Ga-Zn-O in the amorphous phase (Ga:Zn at. ratio 1:2), O atom (bonded to 2 Ga and 1 Zn at 1.82 to 1.91 Å), no defects, quench #7 by r²SCAN with semicore states (remark: such values missed their lab check; a learned potential made the glass) -> quadrupole coupling C_Q of ¹⁷O 5.29 MHz
Ga-Zn-O in the amorphous phase (Ga:Zn at. ratio 1:1), O atom (bonded to 1 Ga and 2 Zn; 2.89 Å from the defect) at an O vacancy with one H 2.2 Å away (charge -1; as H on metal; the missing O was bonded to 2 Ga and 2 Zn; the metals nearest to the vacant site are Ga at 1.4 Å, Ga at 1.6 Å, Zn at 2.1 Å, Zn at 2.6 Å and Zn at 2.7 Å) by LAK on r²SCAN geometries (remark: such values missed their lab check; a learned potential made the glass; metals trap two of the electrons) -> quadrupole coupling C_Q of ¹⁷O -4.07 MHz